Computed values

DFT (PBE) gives a neutral Ge-on-Ga antisite (next to 1 Ga and 3 Te) in CaGa2GeTe [P63mc] (30-atom cell) a mean outward relaxation of the nearest neighbours around the defect of 0.015 Å and a largest displacement magnitude among host-lattice atoms of 0.041 Å. DFT (PBEsol) predicts that neutral antisite cobalt on the hafnium sublattice in Co2HfSi2 [I4/mmm] (25 atoms/cell) has a mean outward relaxation of the nearest neighbours around the defect of 0.000 Å and a largest displacement magnitude among host-lattice atoms of 0.053 Å.